Calculated properties

crystal & space group & case & functional & remark & result \\
\hline
wurtzite GaN & P63mc & Ga on N's site, charge 0, spin 1, about C3v symmetry, nucleus: Ga with 3 N at 1.96 to 1.97 Å and 1 Ga at 2.22 Å, 2.22 Å from the atom with the most spin & r²SCAN on HSE06 geometries & - & ⁶⁹Ga quadrupolar coupling constant C$_{Q}$ -23.4 MHz; atomic spin population (Voronoi partitioning) 0.005 electrons \\
InGaZnO$_{4}$ (IGZO) & P2/m & oxygen–zinc divacancy (V$_\text{O}$–V$_\text{Zn}$), Ga and Zn ordered in rows, charge +1, spin 1/2, on the O site with 2 Ga and 2 Zn at a mean 1.99 Å, about C1 symmetry, nucleus: Ga with 4 O at 1.84 to 1.96 Å, 3.84 Å from the atom with the most spin & r²SCAN on HSE06 geometries & the sign means little, as η is near 1 & ⁶⁹Ga quadrupolar coupling constant C$_{Q}$ 19.0 MHz \\